Computed values

Compound  Space group  System  Functional  Result
Co3ZnAl2  P4/mmm  -  HSE12  lowest optical phonon at the zone centre (negative if imaginary) 165.4 cm⁻¹
Li2TaNbO6  Amm2  -  vdW-DF2  lowest optical phonon at the zone centre (negative if imaginary) 60.62 cm⁻¹
CdZn3O4  No. 156  -  r²SCAN  lowest optical phonon at the zone centre (negative if imaginary) 41.77 cm⁻¹; mean lattice thermal conductivity at 300 K 12.46 W/(m K); lattice thermal conductivity across the c axis at 300 K 15.29 W/(m K); lattice thermal conductivity along the c axis at 300 K 6.814 W/(m K); mean lattice thermal conductivity at 300 K with a single isotope of each element 13.22 W/(m K)
YSc5WO12  No. 1  +1% biaxial strain parallel to (001)  r²SCAN  lowest optical phonon at the zone centre (negative if imaginary) 119.5 cm⁻¹; mean electronic relative permittivity 4.697; long-wavelength refractive index (mean over directions) 2.167
Cd3Se2Te  No. 156  +1.5% biaxial strain parallel to (0001)  HSE06  lowest optical phonon at the zone centre (negative if imaginary) 20.92 cm⁻¹
BaSr2O3  No. 164  -  r²SCAN+D3(BJ)  lowest optical phonon at the zone centre (negative if imaginary) 68.79 cm⁻¹; mean electronic relative permittivity 3.683; long-wavelength refractive index (mean over directions) 1.919; birefringence (extraordinary less ordinary index) -0.002
MgIr2Sn2  P-3m1  +0.75% biaxial strain in the (11-20) plane  r²SCAN  lowest optical phonon at the zone centre (negative if imaginary) 74.93 cm⁻¹
PtCu2Al  No. 119  -  r²SCAN  lowest optical phonon at the zone centre (negative if imaginary) 110.7 cm⁻¹
V4SiSnC2  No. 187  lattice parameters set to V4GaSnC2 values  GGA-PBEsol  lowest optical phonon at the zone centre (negative if imaginary) 79.67 cm⁻¹
Mg4InGaSb2N8  No. 6  -  r²SCAN  lowest optical phonon at the zone centre (negative if imaginary) 97.38 cm⁻¹; mean electronic relative permittivity 5.318; long-wavelength refractive index (mean over directions) 2.306
PbSn4Se5  No. 12  -  r²SCAN  lowest optical phonon at the zone centre (negative if imaginary) -47.28 cm⁻¹
Pb3Ge5  Amm2  +2.25% biaxial strain in the (010) plane  GGA-PBEsol  lowest optical phonon at the zone centre (negative if imaginary) 20.73 cm⁻¹
CdZn3Se3Te  Pmm2  -  GGA-PBEsol  lowest optical phonon at the zone centre (negative if imaginary) 44.26 cm⁻¹
MgCuIn  No. 216  -  LDA  lowest optical phonon at the zone centre (negative if imaginary) 161.5 cm⁻¹
FePTe  No. 14  -  HSE06  lowest optical phonon at the zone centre (negative if imaginary) 119.0 cm⁻¹
Co4N  Pm-3m  +1.6% biaxial strain in the (001) plane  GGA-PBEsol  lowest optical phonon at the zone centre (negative if imaginary) 91.91 cm⁻¹